{"compound": "Suzuki phase Na6MnCl8", "method": "PBE+U", "calculated electronic band gap [eV]": 4.29}
{"compound": "BaFeO3", "space_group": "Pm-3m", "system": "sheared by +1.5% between the [001] and [110] axes", "method": "WC", "calculated electronic band gap [eV]": 0.00}
{"compound": "MnS", "space_group": "Cmc21", "method": "LDA", "calculated electronic band gap [eV]": 0.71}
{"compound": "NbFe6Ge6", "space_group": "P6/mmm", "system": "ferromagnetic", "method": "revPBE", "calculated electronic band gap [eV]": 0.00}
{"compound": "hafnium nitride bromide (HfNBr)", "system": "nanosheet", "method": "HSE", "calculated electronic band gap [eV]": 3.19}
{"compound": "Co3Cu3Sn2", "space_group": "R3m", "method": "RPBE", "calculated electronic band gap [eV]": 0.00}
{"compound": "MnHfPTe2", "system": "sheet", "method": "GGA-PBE", "calculated electronic band gap [eV]": 0.00}
{"compound": "α-cristobalite-like carbon dioxide", "system": "-3.6% biaxial strain in (001), no Poisson relaxation", "method": "GW (G₀W₀@PBE)", "calculated electronic band gap [eV]": 9.73}
{"compound": "Hf2ZrMoN4", "space_group": "Pmm2", "method": "HSE", "calculated electronic band gap [eV]": 0.00}
{"compound": "InSbSe3", "space_group": "R3m", "system": "at a pressure of 8 GPa", "method": "GGA-PBEsol", "calculated electronic band gap [eV]": 0.00, "expt.": "InSbSe3 (α, orthorhombic) at ambient pressure: band gap = 1.1 eV"}
{"compound": "gallium arsenide (GaAs)", "space_group": "P6_3/mmc", "method": "r2SCAN+D3(BJ)", "calculated electronic band gap [eV]": 0.00, "expt.": "GaAs (phase not stated): band gap = 1.42 eV (approximate, undoped)"}
{"compound": "SbP2", "space_group": "P2_1/m", "method": "r2SCAN+D3(BJ)", "calculated electronic band gap [eV]": 0.00}
{"compound": "InGa3Te4", "space_group": "P3m1", "system": "+1% uniaxial deformation along [1-100]", "method": "PBE+D3(BJ)", "remark": "doubtful: the gap is so narrow that the bands may be crossed or inverted", "calculated electronic band gap [eV]": 0.14}
{"compound": "GeSi2O6", "space_group": "C2", "system": "(001) biaxial strain, ε = -0.8%", "method": "HSE06@PBE", "calculated electronic band gap [eV]": 6.72}
{"compound": "Zn2CuGeO4", "space_group": "R3m", "method": "GGA-PBEsol", "calculated electronic band gap [eV]": 0.00}
{"compound": "cubic zirconia", "space_group": "Fm-3m", "method": "PBE+U", "calculated electronic band gap [eV]": 3.40, "expt.": "band gap = 5.8 eV (cubic fluorite, indirect)"}